Calculated properties

Compound; Symmetry; System; Method; Remark; Result
near-interface O vacancy in Si4O5N2/Si(001); -; 4.7 Å into the amorphous Si4O5N2 from interface 1, total charge 0, reaction: among the atoms of Si-Si + HF, a step that breaks F-H and forms Si-H and Si-F; r2SCAN+rVV10; "one path at one site in one model; a more direct path may be much lower; may include a change elsewhere in the stack; not checked against measurements"; energy of the transition state with respect to the neutral site plus free HF 0.06 eV
adsorbate-free W(110); -; one impact of a neutral 25 eV Kr atom, normal incidence, impact line 0.87 Å from a top W atom and 0.84 Å from another W atom 2.1 Å below the top, slab at 0 K; r2SCAN molecular dynamics; one trajectory, not a mean; "kinetic energy retained by the reflected krypton 9.09 eV; reflected Kr energy as a percentage of its incident energy 36.4 %; θ_out of reflected Kr w.r.t. the surface normal 34 deg; angular deflection of the scattered krypton from its initial direction 146 deg"
Ge; Fd-3m; Au dopant on the Ge lattice site at the Shockley partial with 90° between its line and Burgers vector, Burgers vector 1/6⟨112⟩, line along ⟨110⟩, glide plane (111), core structure: glide set, with the double-period reconstruction, one defect per 16.1 Å of line; r²SCAN; this method missed its lab check in Si; binding energy to the dislocation in charge state -1 (positive = attractive) 1.29 eV
Ca located at the Σ5 (001) twist grain boundary of bcc Mo; -; areal solute density 1/0.99 nm⁻²; RPBE; only its sign in r2SCAN was checked against measurements; solute-induced change in the work of separation per solute atom in the Rice-Wang model, lowest-energy site on either fracture surface (negative = embrittling) -3.36 eV
amorphous In-Ga oxide (In:Ga = 1:2); -; "O atom (bonded to 3 Ga; 3.52 Å from the defect) at an O vacancy holding one H (charge +1; as H on metal; the missing O was bonded to 1 In and 3 Ga; nearest metals Ga at 1.9 Å, Ga at 1.9 Å, Ga at 2.2 Å, In at 2.3 Å and Ga at 3.4 Å)"; LAK on r2SCAN geometries; "such values missed their lab check; a learned potential made the glass; the sign means little, as η is near 1"; C_Q (e²qQ/h) of ¹⁷O -3.13 MHz
cubic InP; F-43m; migration of the platinum interstitial, path: the lowest for long-range travel, charge 0; r²SCAN; -; activation energy for migration 0.89 eV
hydroxylated (0001) slab of wurtzite ZnO (bridging OH: 5.6 nm⁻²); -; "surface Zn atom (bonded to 4 O; 1.1 Å below the adsorbate-free surface's top heavy atom) beside the adsorbed product of the step OH* + tBuOH → OtBu* + H2O, areal coverage of 0.92 per square nanometer"; r2SCAN on r2SCAN+rVV10 geometries; "the slab has an unscreened polarization field; the product may have lower forms"; "ground-state Bader charge of Zn 1.32 e; final-state Bader charge of Zn, including the core-hole charge 1.88 e"
gaseous As(OEt); -; name: ethoxoarsenic; G0W0@ωB97X-D3(BJ)//ωB97X-D3(BJ); not checked against measurements; "E_B of occupied level 7 (numbered from the HOMO, degenerate levels grouped) 13.6 eV; E_B of occupied level 8 (numbered from the HOMO, degenerate levels grouped) 13.7 eV; E_B of occupied level 9 (numbered from the HOMO, degenerate levels grouped) 14.5 eV; E_B of occupied level 10 (numbered from the HOMO, degenerate levels grouped) 14.7 eV; E_B of occupied level 11 (numbered from the HOMO, degenerate levels grouped) 15.5 eV; E_B of occupied level 12 (numbered from the HOMO, degenerate levels grouped) 16.4 eV"
a-GaZnO (Ga:Zn = 1:1); -; "O atom (bonded to 2 Ga and 1 Zn; 3.61 Å from the defect) at interstitial H (charge -1; as a hydroxyl; nearest metals Ga at 2.4 Å, Zn at 2.5 Å, Zn at 2.5 Å, Ga at 2.8 Å and Ga at 3.0 Å)"; r²SCAN; "such values missed their lab check; a learned potential made the glass; metals trap two of the electrons"; "C_Q (e²qQ/h) of ¹⁷O 4.30 MHz; electric field gradient asymmetry parameter 0.63"
a single W adatom on two layers of pseudomorphic Ru on Cu(111); -; -; GGA-PBEsol; "probably depends on the cell's size; the added element's arrangement is assumed"; "nearest Ru neighbor distance in the transition-state geometry of the most favorable hop 2.39 angstrom; height above the topmost atom of the clean surface at the saddle point of the lowest-barrier hop 1.87 angstrom; Bader charge at the transition state of the lowest-barrier hop 0.51 e; abs(m_s) of the adatom from Hirshfeld partitioning, saddle point of the lowest-barrier hop 0.00 Bohr magnetons"
CuAl2; I4/mcm; self-supporting film (orientation (100), thickness 1.1 nm), atomic layers: 11, termination: Al on both faces, as-cut spacing to next Al layer: 1.09 Å, adsorbate: ordered N on top face, coverage: 3.5 atoms/nm², temperature: 300 K, transport direction: [001]; RPBE on rescaled r2SCAN geometries; "not checked against measurements; partly reconstructed from the ideal cut"; "conductance per unit width in the ballistic limit 9.32 G₀/nm; ballistic conductance per unit cross-sectional area 0.644 ×10¹⁵ S/m²; conductance per unit cross section relative to bulk in the ballistic limit 0.570; relative conductivity σ/σ_bulk (constant-τ approximation, same τ for both) 0.300; ballistic conductance normalised by that of the bare film for the same transport direction 0.644"
reaction Mo((CH3)3CN)2(N(CH3)2)2(g) + 2 SiH3Cl(g) → MoSi2(s) + 2 (CH3)3CNH2(g) + 2 CH3NCH2(g) + H2(g) + 2 HCl(g); -; -; rev-vdW-DF2; this method missed its lab check, putting depositions too far uphill; "ΔE_el for the reaction 0.59 eV; thermodynamic driving force as ΔG of reaction at 200 °C, each gas at 1 bar -1.96 eV; thermodynamic driving force as ΔG of reaction at 300 °C, each gas at 1 bar -2.48 eV; thermodynamic driving force as ΔG of reaction at 400 °C, each gas at 1 bar -3.01 eV"
near-interface H interstitial in the nitrided SiO2/4H-SiC(11-20) stack; -; 3.7 Å deep in the 4H-SiC at interface 1, +1 charge state bonded to 1 C + 1 Si, -1 charge state bonded to 3 Si; r²SCAN; "one site in one model; the same calculation in HSE06 missed its lab check"; (+1/-1) charge transition level above the VBM of 4H-SiC 1.45 eV
amorphous In-Ga-Zn-O (In:Ga:Zn = 3:2:1); -; "Ga atom (bonded to 5 O; 3.94 Å from the defect) at interstitial H (charge -1; as H on metal; nearest metals In at 1.8 Å, Ga at 1.9 Å, Ga at 2.3 Å, In at 2.6 Å and Ga at 3.7 Å)"; HSE06 on r2SCAN geometries; "such values missed their lab check; a learned potential made the glass; usually not the lowest form at this charge; includes a lasting rearrangement of the glass; the sign means little, as η is near 1"; gallium-71 quadrupolar coupling C_Q -11.1 MHz
α-Al2O3; R-3c; N on O's site next to interstitial Cu, charge +1, C1 symmetry, atom: the defect's N, with 4 Al and 1 Cu as neighbours; HSE06 at r2SCAN's lattice; -; highest single-atom vibrational wavenumber in a 80-site cell with one k-point and all other atoms frozen 756 cm⁻¹
bare ruthenium (0001) substrate; -; "band of the antisymmetric N-C stretch of CH3 bonded to N (mixed with the rock of CH3 bonded to N; the higher in wavenumber of 2 such; 4 modes per cell) at the reacting site after the step Hf(NMe2)4 → Hf(NMe2)3* + NMe2*, 1.0 nm² surface cell"; rev-vdW-DF2; "not checked against measurements; the product may have lower forms"; infrared band strength per cell for out-of-plane polarisation 5.0 km/mol
alpha-quartz SiO2; P3_221; hydrogen–fluorine defect pair (H_i–F_O), spin state with total moment 1 μB for defect charge -1 and 0 μB for defect charge -2; r²SCAN; "it has rearranged away from the named sites; one charge is never the lowest (negative U); the pair isn't bound at some charges; such values missed their lab check"; "energy released on relaxing charge state -1 from the equilibrium geometry of charge state -2 to its own 1.72 eV; energy released on relaxing charge state -2 from the equilibrium geometry of charge state -1 to its own 2.05 eV"
amorphous Si4O5N2 network; -; reaction Si-N + H2 → Si-H + H-N of one molecule with one Si-N bond, reacted structure, one 1.74 Å bond chosen as representative, attacked Si (2 O, 2 N), leaving N (3 Si, at 115° and 126° to the bond); r2SCAN+rVV10; a learned potential made the glass; "q_Bader(attacked Si) 3.10 e; Bader charge of the leaving nitrogen -1.99 e; Bader effective charge of the attacking H atom from the molecule -0.68 e; Bader charge q(H) of the transferred atom 0.46 e"
Sb-doped GaN (P63mc, 6.25% of N sites substituted, 2.7×10²¹ cm⁻³); -; neutral dopants in a periodic supercell, undoped r2SCAN lattice parameters, without SOC; LAK on r2SCAN geometries; "not checked against measurements; the valence band edge is ill-defined"; "dopant-induced energy shift of the lowest-lying state split from the valence-band edge -0.205 eV; weight of the lowest split VBM level in the spectral function 65 %; energy shift upon doping of the second-lowest component of the split valence band maximum 2.191 eV; weight of the second-lowest split VBM level in the spectral function 18 %"
amorphous Ga-Zn oxide (Ga:Zn = 1:5); -; "Zn atom (bonded to 4 O; 3.49 Å from the defect) at an O vacancy with one H 2.6 Å away (charge -1; as H on metal; the missing O was bonded to 1 Ga and 2 Zn; the metals nearest to the vacant site are Zn at 1.4 Å, Zn at 1.5 Å, Zn at 1.8 Å, Ga at 2.5 Å and Zn at 2.9 Å)"; r²SCAN; "such values missed their lab check; a learned potential made the glass; it may ionize in a larger cell; metals trap two of the electrons, and in HSE06 such forms are almost never as stable as charge +1"; "electric quadrupole interaction constant C_Q(⁶⁷Zn) -16.9 MHz; electric field gradient asymmetry parameter 0.80"
SiH3Cl(ad) → SiH3(ad) + Cl(ad) on Ni/Si-terminated NiSi(111) precovered with PF3 at 2.6 × 10¹⁴ cm⁻²; -; supercell area of 1.16 nm²; rev-vdW-DF2; "this method missed its lab check on clean surfaces' barriers; the clean surface was searched harder than the layer"; transition-state destabilization relative to the clean surface, both energies referenced to the gas (positive = less stable) 0.09 eV
coherent rutile TiO2/SnO2 multilayer with periodic (100) stacking; -; alternating blocks of 7 and 1 cation layers, unstressed cell, P2/m, crystallographic axes of ideal rutile; PBEsol on r2SCAN+rVV10 geometries; "not checked against measurements; the rutile cell can't hold a distortion that may lower it"; "average titanium Born charge along a 5.83 e; average Born effective charge of Ti along the b axis 6.18 e; mean cc component of the Born effective charge tensor of Ti 7.67 e; average tin Born charge along a 6.41 e; average Born effective charge of Sn along the b axis 4.93 e; mean cc component of the Born effective charge tensor of Sn 4.30 e"
interstitial O near the interface of amorphous Hf0.5Zr0.5O2 on amorphous SiO2; -; 4.0 Å into the amorphous Hf0.5Zr0.5O2 from interface 1, bonded to 3 Hf + 1 O at charge +2, bonded to 1 Hf + 1 Si at charge -2; HSE; "one site in one model; a metastable level; the glass itself may hold the carrier; includes a wider rearrangement of the stack; not converged with the cell's size; its depth differs with its charge; this method missed its lab check; includes rebonding"; "vertical transition level relative to the a-Hf0.5Zr0.5O2 valence band maximum, q = -1 → -2 2.92 eV; relaxation energy after the vertical transition from charge -1 to -2 1.97 eV; configuration coordinate displacement ΔQ for the -1/-2 transition 16.5 amu^½ Å"
CaF2; Fm-3m; yttrium–oxygen defect pair (Y_Ca–O_F), Cs geometry, charge q = +1; RPBE at r2SCAN's lattice; -; d(O–Y) at the defect 2.283 angstrom